DFT results

| Compound | Symmetry | System | Method | Remark | Result |
|---|---|---|---|---|---|
| cubic Ba4 Bi3 | I$\bar{4}$3d, cubic | - | r²SCAN | - | total magnetic moment per atom 0.00 Bohr magnetons per atom |
| orthorhombic Ba3 Ge5 | Cmcm, orthorhombic | compare: mixture | BEEF-vdW against the same mixture relaxed again | - | BEEF-vdW energy relative to the mixture of competing phases 9 meV/atom |
| NbRu | P4/mmm | - | r²SCAN | - | total magnetic moment per atom 0.00 Bohr magnetons per atom |
| triclinic Fe11 Ga13 O32 | P$\bar{1}$, triclinic | - | r2SCAN+U | the magnetic order is undecided | maximum local magnetic moment 3.96 μ_B; μ$_{0M}$ 0.10 T; lowest energy among non-FM spin configurations, referenced to FM 0.0 meV per magnetic atom |
| cubic Ge1 Ni1 V6 | Pm$\bar{3}$, cubic | - | r²SCAN | - | total magnetic moment per atom 0.39 Bohr magnetons per atom |
| cubic CaTa$_{2}$O$_{6}$ | - | (1 1 1) surface plane | r²SCAN | - | E$_{surf}$ 1.29 J/m² |
| rhombohedral B2 Mg1 O6 Zr1 | R$\bar{3}$, rhombohedral | - | HSE06 | - | calculated E$_{gap}$ 6.07 eV |
| YRhAg | Cmcm | - | r²SCAN | - | ρ 8.46 g cm⁻³; energy above the convex hull of competing phases 48 meV/atom; atomisation energy per atom 4.67 eV atom⁻¹; DOS(E$_{F}$) 0.41 per eV per atom |
| Ruddlesden-Popper Ba2ZrO4 | I4/mmm | - | GGA-PBEsol | - | ⟨γ⟩_Wulff 0.778 J/m²; fractional area of the dominant set of symmetry-equivalent faces on the Wulff polyhedron 39 %; Wulff shape flatness 1.36; elongation of the equilibrium crystal habit 1; sphericity of the Wulff shape 0.88; formation energy of a 5-nanometer particle -3.071 eV atom⁻¹ |
| B35 CoSn | - | - | r²SCAN | - | ρ 8.62 g cm⁻³; atomisation energy per atom 3.94 eV atom⁻¹; DOS(E$_{F}$) 0.507 per eV per atom |
| tetragonal Ir3 Y5 | P4/ncc, tetragonal | - | r²SCAN | - | heat of formation -0.83 eV atom⁻¹ |
| D022 NbAl$_{3}$ | - | - | r²SCAN | - | shear elastic modulus 115 GPa; modulus of elasticity in tension 269 GPa |
| rhombohedral As1 Bi3 Te6 | R3m, rhombohedral | - | r2SCAN+D4 | - | volume 33.6 Å^3/atom |
| BaPtBi | Pnma | - | r2SCAN+rVV10 | - | heat of formation -0.84 eV atom⁻¹ |
| BaAg2GeS4 | I-42m | - | QSGW | - | minimum vertical gap E$_{g}$,dir in qsGW 2.94 eV |
| HfNbO4 | I41md | - | r2SCAN, quasi-harmonic to first order | - | direction-averaged linear expansion coefficient α$_{L}$(300 K) computed with the r2SCAN functional 0.1 10⁻⁶/K; mean α$_{L}$ (r²SCAN, 300–1000 K) 0.5 10⁻⁶/K; average Grüneisen parameter at 300 K (r2SCAN) 0.04; thermal pressure coefficient αK_T at 300 K calculated with r²SCAN 0.10 MPa/K |